{"compound": "monoclinic HfO2", "space_group": "#14", "system": "P-on-O substitution, threefold-coordinated O site, charge state +5, P relaxed off-site into an interstitial–vacancy-like configuration", "method": "DFT (PBEsol)", "distance r(P–Hf) to the nearest Hf (counting atoms neighbouring P or its initial position) [Å]": 2.55, "radial force constant for the shortest P–Hf contact (counting Hf atoms neighbouring P or its unrelaxed site) [eV/Å²]": 10.0, "4th shortest P···O contact distance among O atoms adjacent to P or to its initial position [Å]": 2.68, "radial force constant for the 4th shortest P–O contact (counting O atoms neighbouring P or its unrelaxed site) [eV/Å²]": -0.3, "interatomic distance from P to its 2nd nearest Hf among the neighbours of P and of its original site [Å]": 2.77, "longitudinal force constant between P and the 2nd nearest of the Hf atoms neighboring it or its starting site [eV/Å²]": 5.8}